Calculated properties

Compound & System & Method & Largest wavenumber from the one-atom partial Hessian (rest of the lattice frozen) [cm-1] \\
\hline
4H-carborundum & pair made of a silicon antisite on the carbon site and a substitutional vanadium impurity at the silicon site, 4H polytype, charge -1, C3v symmetry, atom: the defect's Si, with 3 Si and 1 V as neighbours & PBEsol at r2SCAN's lattice & 466 \\